Ti2AlC [P6_3/mmc], nitrogen interstitial (N_i), lowest-energy site, N coordinated by 3 Al and 2 Ti, relative to gas-phase N2 by r²SCAN+rVV10 on rescaled r²SCAN geometries (remark: not checked against measurements) → solution energy (without zero-point energy) -1.59 eV, solution energy (with zero-point energy from r2SCAN) -1.57 eV